DFT results

Within r²SCAN+rVV10 shifted to the HSE06 gap, C5H3CdN5O2 (P21/c) is found to have a refractive index at long wavelengths of 1.82, an electronic permittivity of 3.30, a refractive index at 589 nm of 1.87, a birefringence at long wavelengths of 0.288, a birefringence at 589 nm of 0.312 and a Abbe number of 21. Within r²SCAN+rVV10 shifted to the HSE06 gap, BaEr₂Se₄ (Pnma) is found to have a refractive index at long wavelengths of 2.49, an electronic permittivity of 6.18, a refractive index at 589 nm of 2.66, a birefringence at long wavelengths of 0.054, a birefringence at 589 nm of 0.076 and an onset of direct absorption at 1 per μm of 2.94 eV. Within r²SCAN+rVV10 shifted to the HSE06 gap, CdZn2Se3 (Cc) is found to have a refractive index at long wavelengths of 2.48, an electronic permittivity of 6.15, a refractive index at 589 nm of 2.78, a birefringence at long wavelengths of 0.012, a birefringence at 589 nm of 0.017 and an onset of direct absorption at 1 per μm of 2.11 eV. ClF₂GeK (P2₁/m) was studied in r²SCAN shifted to the HSE06 gap, where its refractive index at long wavelengths equals 1.67, its electronic permittivity equals 2.79, its refractive index at 589 nm equals 1.71, its birefringence at long wavelengths equals 0.253, its birefringence at 589 nm equals 0.298 and its Abbe number equals 23. Within r²SCAN+rVV10 shifted to the HSE06 gap, Cs3Ho2YS6 (C2/m) is found to have a refractive index at long wavelengths of 2.17, an electronic permittivity of 4.72, a refractive index at 589 nm of 2.27, a birefringence at long wavelengths of 0.051, a birefringence at 589 nm of 0.064 and a Abbe number of 16. AcB₄Ga₃O₁₂ (R32) was studied in r²SCAN shifted to the HSE06 gap, where its refractive index at long wavelengths equals 1.78, its electronic permittivity equals 3.18, its refractive index at 589 nm equals 1.80, its birefringence at long wavelengths equals 0.060, its birefringence at 589 nm equals 0.062 and its Abbe number equals 67. Br₉CsHf₂ (P2/c) was studied in r²SCAN+rVV10 shifted to the HSE06 gap, where its refractive index at long wavelengths equals 1.96, its electronic permittivity equals 3.85, its refractive index at 589 nm equals 2.02, its birefringence at long wavelengths equals 0.010, its birefringence at 589 nm equals 0.011 and its Abbe number equals 21. Within r²SCAN+rVV10 shifted to the HSE06 gap, BrF₂Nd (R3̄m) is found to have a refractive index at long wavelengths of 1.81, an electronic permittivity of 3.27, a refractive index at 589 nm of 1.84, a birefringence at long wavelengths of 0.011, a birefringence at 589 nm of 0.012 and a Abbe number of 41. Within r²SCAN+rVV10 shifted to the HSE06 gap, CsUS3 (P63/mmc) is found to have a refractive index at long wavelengths of 2.30, an electronic permittivity of 5.31, a refractive index at 589 nm of 2.60, a birefringence at long wavelengths of 0.448, a birefringence at 589 nm of 0.757 and an onset of direct absorption at 1 per μm of 1.80 eV. Within r²SCAN+rVV10 shifted to the HSE06 gap, Cd5PoS4 (I-4m2) is found to have a refractive index at long wavelengths of 2.60, an electronic permittivity of 6.76, a refractive index at 589 nm of 2.67, a birefringence at long wavelengths of 0.105, a birefringence at 589 nm of 0.086 and an onset of direct absorption at 1 per μm of 0.78 eV. ordered Hg₀.₅Cd₀.₅I₂ (P4̄m2) was studied in r²SCAN shifted to the HSE06 gap+SOC, where its refractive index at long wavelengths equals 2.21, its electronic permittivity equals 4.89, its refractive index at 589 nm equals 2.42, its birefringence at long wavelengths equals 0.042, its birefringence at 589 nm equals 0.005 and its onset of direct absorption at 1 per μm equals 2.29 eV. CaO₉P₃ (C222₁) was studied in r²SCAN shifted to the HSE06 gap, where its refractive index at long wavelengths equals 2.39, its electronic permittivity equals 5.73, its refractive index at 589 nm equals 1.23, its birefringence at long wavelengths equals 1.673, its birefringence at 589 nm equals 1.630 and its onset of direct absorption at 1 per μm equals 0.90 eV. Within r²SCAN shifted to the HSE06 gap, MgO₉Os₂Sr₃ (P3̄m1) is found to have a refractive index at long wavelengths of 2.45, an electronic permittivity of 5.99, a refractive index at 589 nm of 2.79, a birefringence at long wavelengths of 0.058, a birefringence at 589 nm of 0.098 and an onset of direct absorption at 1 per μm of 2.64 eV. STe (P2₁2₁2₁) was studied in r²SCAN+rVV10 shifted to the HSE06 gap, where its refractive index at long wavelengths equals 3.00, its electronic permittivity equals 8.99, its refractive index at 589 nm equals 3.98, its birefringence at long wavelengths equals 0.498, its birefringence at 589 nm equals 1.431 and its onset of direct absorption at 1 per μm equals 1.70 eV. Within r²SCAN+U shifted to the HSE06 gap, Sr3Fe2O8 (R-3m) is found to have a refractive index at long wavelengths of 2.30, an electronic permittivity of 5.27, a refractive index at 589 nm of 1.64, a birefringence at long wavelengths of 0.319, a birefringence at 589 nm of 1.086 and an onset of direct absorption at 1 per μm of 1.81 eV. C₁₆H₁₇AlBrNS (P1̄) was studied in r²SCAN+rVV10 shifted to the HSE06 gap, where its refractive index at long wavelengths equals 1.85, its electronic permittivity equals 3.44, its refractive index at 589 nm equals 1.93, its birefringence at long wavelengths equals 0.507, its birefringence at 589 nm equals 0.621 and its Abbe number equals 13. Ba₂CdO₆Te (R3̄) was studied in r²SCAN shifted to the HSE06 gap, where its refractive index at long wavelengths equals 1.97, its electronic permittivity equals 3.88, its refractive index at 589 nm equals 2.01, its birefringence at long wavelengths equals 0.004, its birefringence at 589 nm equals 0.004 and its Abbe number equals 29. Within r²SCAN shifted to the HSE06 gap, O₇Rb₂Ru₂Sr (I4/mmm) is found to have a refractive index at long wavelengths of 2.58, an electronic permittivity of 6.68, a refractive index at 589 nm of 3.15, a birefringence at long wavelengths of 0.149, a birefringence at 589 nm of 0.571 and an onset of direct absorption at 1 per μm of 1.77 eV. Fe₃O₂₄P₆V₂W (R3) was studied in r²SCAN+U shifted to the HSE06 gap, where its refractive index at long wavelengths equals 1.90, its electronic permittivity equals 3.60, its refractive index at 589 nm equals 1.52, its birefringence at long wavelengths equals 0.182, its birefringence at 589 nm equals 0.618 and its onset of direct absorption at 1 per μm equals 1.62 eV. Within r²SCAN+rVV10 shifted to the HSE06 gap, C₄H₈N₁₀O₄ (P2₁/c) is found to have a refractive index at long wavelengths of 1.66, an electronic permittivity of 2.74, a refractive index at 589 nm of 1.68, a birefringence at long wavelengths of 0.338, a birefringence at 589 nm of 0.357 and a Abbe number of 45. Li₄MnO₄ (P1̄) was studied in r²SCAN+U shifted to the HSE06 gap, where its refractive index at long wavelengths equals 1.97, its electronic permittivity equals 3.87, its refractive index at 589 nm equals 2.06, its birefringence at long wavelengths equals 0.102, its birefringence at 589 nm equals 0.131 and its onset of direct absorption at 1 per μm equals 2.73 eV. Within r²SCAN shifted to the HSE06 gap+SOC, Cs2AgAsI6 (Fm-3m) is found to have a refractive index at long wavelengths of 2.84, an electronic permittivity of 8.07, a refractive index at 589 nm of 3.81, an onset of direct absorption at 1 per μm of 1.54 eV, a computed onset above band gap of 0.84 eV and an onset of direct absorption at 10 per μm of 1.81 eV. Within r²SCAN+U shifted to the HSE06 gap, CoNi₂O₆Sb (P1) is found to have a refractive index at long wavelengths of 2.26, an electronic permittivity of 5.11, a refractive index at 589 nm of 2.51, a birefringence at long wavelengths of 0.200, a birefringence at 589 nm of 0.395 and an onset of direct absorption at 1 per μm of 2.37 eV. KTl2YBr6 (R3) was studied in r²SCAN+rVV10 shifted to the HSE06 gap, where its refractive index at long wavelengths equals 1.89, its electronic permittivity equals 3.57, its refractive index at 589 nm equals 1.95, its birefringence at long wavelengths equals 0.039, its birefringence at 589 nm equals 0.045 and its Abbe number equals 22. C₅H₁₁Cl₃GaN (P1̄) was studied in r²SCAN+rVV10 shifted to the HSE06 gap, where its refractive index at long wavelengths equals 1.62, its electronic permittivity equals 2.62, its refractive index at 589 nm equals 1.63, its birefringence at long wavelengths equals 0.045, its birefringence at 589 nm equals 0.048 and its Abbe number equals 56. Within r²SCAN+rVV10 shifted to the HSE06 gap, C₁₄H₁₆N₂S (P1̄) is found to have a refractive index at long wavelengths of 1.77, an electronic permittivity of 3.12, a refractive index at 589 nm of 1.80, a birefringence at long wavelengths of 0.185, a birefringence at 589 nm of 0.210 and a Abbe number of 27. LaMo2O6 (P21) was studied in r²SCAN+U shifted to the HSE06 gap, where its refractive index at long wavelengths equals 2.30, its electronic permittivity equals 5.30, its refractive index at 589 nm equals 2.46, its birefringence at long wavelengths equals 0.304, its birefringence at 589 nm equals 0.548 and its onset of direct absorption at 1 per μm equals 1.83 eV. Within r²SCAN shifted to the HSE06 gap, ordered LiGa₀.₂₅Al₀.₇₅O₂ (R3̄m) is found to have a refractive index at long wavelengths of 1.71, an electronic permittivity of 2.91, a refractive index at 589 nm of 1.72, a birefringence at long wavelengths of 0.033, a birefringence at 589 nm of 0.034 and a Abbe number of 79. At₄CaLi₂ (C2/m) was studied in r²SCAN shifted to the HSE06 gap+SOC, where its refractive index at long wavelengths equals 2.18, its electronic permittivity equals 4.75, its refractive index at 589 nm equals 2.32, its birefringence at long wavelengths equals 0.015, its birefringence at 589 nm equals 0.020 and its onset of direct absorption at 1 per μm equals 2.84 eV. IrKLi₆O₆ (R3̄m) was studied in r²SCAN shifted to the HSE06 gap, where its refractive index at long wavelengths equals 2.06, its electronic permittivity equals 4.26, its refractive index at 589 nm equals 2.27, its birefringence at long wavelengths equals 0.153, its birefringence at 589 nm equals 1.219 and its onset of direct absorption at 1 per μm equals 1.80 eV. Within r²SCAN+U shifted to the HSE06 gap, CoO₁₀P₂V₂ (P2₁/c) is found to have a refractive index at long wavelengths of 1.91, an electronic permittivity of 3.64, a refractive index at 589 nm of 1.96, a birefringence at long wavelengths of 0.231, a birefringence at 589 nm of 0.263 and a Abbe number of 26. C6H9Br2IN2 (P-1) was studied in r²SCAN+rVV10 shifted to the HSE06 gap, where its refractive index at long wavelengths equals 1.98, its electronic permittivity equals 3.94, its refractive index at 589 nm equals 2.10, its birefringence at long wavelengths equals 0.477, its birefringence at 589 nm equals 0.642 and its Abbe number equals 9.7.